1. NiSi (010) face, MnP-type, carrying 4.4 deposited chlorine atoms per square nanometre, put down at random and annealed, mean of 2 samples, 114 Å² surface cell: r2SCAN + Boltzmann transport (remark: this method missed its lab check on pure metals) fraction of drift momentum lost in surface scattering, 1 - p (0 if specular) 0.732, excess resistivity × film thickness per surface, thick-film limit, mean over current directions 15.88 μΩ cm nm, dρ/d(1/t) per surface in the thick-film limit, J ∥ [100] 12.47 μΩ cm nm, dρ/d(1/t) per surface in the thick-film limit, J ∥ [001] 19.29 μΩ cm nm